chalcopyrite CuGaSe2, -1.6% biaxial strain in the (110) plane | SevenNet-0 (machine-learned potential) | E(ε) − E(0) 3.229 meV/atom | mean biaxial stress (tension positive) -1.433 GPa